Computed values

crystal; functional; breaking Si-Br bond distance at the TS [angstrom]; TS Br···H distance (bond formation) [angstrom]; ν_imag of the transition state (magnitude, slab frozen) [cm-1]; q_Bader(ads) at the TS [e]; change in forward activation energy on including zero-point energy [eV]
elementary step SiBr* + H* → HBr* + Si* on Mo₅Si₃(110) with Si termination; rev-vdW-DF2; 3.06; 1.58; 73; -0.10; -0.09